r2SCAN predicts that Ag3AsO4 (space group P-43n) has an effective mass of electrons of 0.29 m_e.
r2SCAN gives PdSiS3 (space group Pmma) an effective mass of electrons of 0.44 m_e.